DFT results

When Mg$_5$TiZn$_6$ (Cmmm) is calculated with r²SCAN, the shear modulus is 32.1 GPa, the Young's modulus is 82.7 GPa, the Poisson ratio is 0.29, the density is 4.62 g/cm³, the hydrostatic bulk modulus is 65.8 GPa and the universal anisotropy index is 3.8. When barium sulfite (BaSO$_3$) (P2$_1$/m) is calculated with r²SCAN shifted to the HSE06 gap, the onset of direct absorption at 1 per μm is 5.94 eV, the calculated onset above band gap is 0.09 eV, the onset of direct absorption at 10 per μm is 6.55 eV, the direct absorption at 589 nm is 0.00 per μm and the efficiency of an ideal solar cell 0.5 μm thick by direct absorption is 0.0 %. We ran r²SCAN on FrNb3O8 (Cmcm) and found that its electrons per atom (filled shells, Nb 4d) is 2.5, its band centre from the valence band top (filled shells, Nb 4d) is -3.24 eV, its electrons per atom (filled shells, O 2p) is 4.8 and its band centre from the valence band top (filled shells, O 2p) is -2.04 eV. We ran HSE06 on Rb$_2$MnI$_6$ (Fm$\bar{3}$m) and found that its sizes of the largest moments within atomic spheres (Mn) is 4.07 μB and its sizes of the largest moments within atomic spheres (I) is 0.14 μB. We ran r²SCAN on Li$_2$MgPdF$_6$ (P1) and found that its mean Bader charge (Li) is 0.92 e, its mean Bader charge (Mg) is 1.79 e, its mean Bader charge (Pd) is 1.15 e and its mean Bader charge (F) is -0.80 e. When Mg$_4$In$_5$Bi (Pmmm) is calculated with r²SCAN (remark: elastically unstable), the elastic constant (C11) is 65.5 GPa, the elastic constant (C12) is 32.2 GPa, the elastic constant (C13) is 39.8 GPa, the elastic constant (C22) is 66.7 GPa, the elastic constant (C23) is 35.7 GPa and the elastic constant (C33) is 59.6 GPa. When AgZn$_3$ (Pmmn) is calculated with r²SCAN, the permittivity at 633 nm (ε1) is -2.2 and the permittivity at 633 nm (ε2) is 27. We ran r²SCAN on V$_3$CP (Pnma) and found that its width of hyperbolic range is 0.00 eV and its mean interband ε2 from 800 to 2500 nm is 54. We ran r²SCAN shifted to the HSE06 gap on TmPtSb (F$\bar{4}$3m) and found that its direct absorption at 589 nm is 25 per μm and its efficiency of an ideal solar cell 0.5 μm thick by direct absorption is 18.7 %. When Ca$_3$AuAl$_3$Si$_2$ (P$\bar{6}$2m) is calculated with r²SCAN, the field gradient Vzz (Ca) is -0.66 ×10²¹ V/m², the field gradient's asymmetry (Ca) is 0.14, the quadrupole coupling size (Ca) is 0.651 MHz, the highest NQR line (Ca) is 0.139 MHz, the field gradient Vzz (Al) is -1.20 ×10²¹ V/m² and the field gradient's asymmetry (Al) is 0.45. When thallium magnesium fluoride fluoroperovskite is calculated with r²SCAN shifted to the HSE06 gap, the onset of direct absorption at 10 per μm is 5.48 eV, the direct absorption at 589 nm is 0.00 per μm and the efficiency of an ideal solar cell 0.5 μm thick by direct absorption is 0.0 %. When barium cyanate (BaC$_2$O$_2$N$_2$) (R$\bar{3}$c) is calculated with r²SCAN shifted to the HSE06 gap, the refractive index at 589 nm (across c) is 1.90 and the refractive index at 589 nm (along c) is 1.59. When Ba$_2$SnAs$_2$ (P4/mbm) is calculated with r²SCAN+rVV10, the electrons per atom (filled shells, As 4s) is 1.8, the band centre from the Fermi level (filled shells, As 4s) is -10.86 eV, the electrons per atom (filled shells, As 4p) is 4.1 and the band centre from the Fermi level (filled shells, As 4p) is -2.91 eV. When Pu(HF$_2$)F$_2$ (Cmcm) is calculated with r²SCAN+U, the mean Bader basin volume (Pu) is 17.3 Å³, the mean Bader basin volume (H) is 0.9 Å³ and the mean Bader basin volume (F) is 15.0 Å³. We ran r²SCAN on Al2GeSe (I-42d) and found that its energy above hull is 13 meV/atom, its cohesive energy is 3.83 eV/atom and its density is 3.60 g/cm³. We ran r²SCAN on Mg$_3$RhPd$_2$ (P4/mmm) and found that its reflectance (450 nm) is 53 %, its reflectance (550 nm) is 62 %, its reflectance (633 nm) is 68 % and its reflectance (650 nm) is 69 %. When Ba$_5$In$_2$P$_6$ (Pbam) is calculated with r²SCAN+rVV10, the mean Bader basin volume (Ba) is 27.4 Å³, the mean Bader basin volume (In) is 23.0 Å³ and the mean Bader basin volume (P) is 34.3 Å³. When NaLi3TiS4 (P-43m) is calculated with r²SCAN shifted to the HSE06 gap, the onset of direct absorption at 10 per μm is 4.16 eV, the direct absorption at 589 nm is 0.00 per μm and the efficiency of an ideal solar cell 0.5 μm thick by direct absorption is 0.0 %. We ran r²SCAN on Y$_2$IrPtSi$_4$ (Amm2) (remark: metallic, and in good metals electrons carry most of the heat) and found that its bulk over shear modulus is 2.56, its longitudinal sound speed is 5.21 km/s, its transverse sound speed is 2.64 km/s, its mean sound speed is 2.96 km/s, its Debye temperature is 336 K and its minimum lattice thermal conductivity is 0.85 W/(m K). We ran r²SCAN on AgGaAl$_5$ (P4/mmm) and found that its absorption of a small sphere in water (400 to 700 nm) is 5.2 μm²/μm³ and its absorption of a small sphere in water (700 to 1350 nm) is 1.6 μm²/μm³. When tin(II) metaphosphate (SnP$_2$O$_6$) (Pbca) is calculated with r²SCAN+rVV10, the hole mass (along a) is 2.9 m_e, the hole mass (along b) is 5.3 m_e and the hole mass (along c) is 16 m_e. We ran r²SCAN on Nb$_2$RhPt (P4/mmm) and found that its mean interband ε2 from 800 to 2500 nm is 22. When ordered Mg$_{0.5}$Zn$_{0.5}$F$_2$ (Pnc2) is calculated with HSE06, the calculated least direct gap is 7.34 eV and the calculated band gap with spin-orbit coupling is 7.30 eV. When CuIn$_2$PSe$_2$ (I$\bar{4}$m2) is calculated with r²SCAN+rVV10, the field gradient Vzz (Cu) is -0.31 ×10²¹ V/m², the field gradient's asymmetry (Cu) is 0.00, the quadrupole coupling size (Cu) is 1.65 MHz, the highest NQR line (Cu) is 0.823 MHz, the field gradient Vzz (In) is 4.48 ×10²¹ V/m² and the field gradient's asymmetry (In) is 0.95.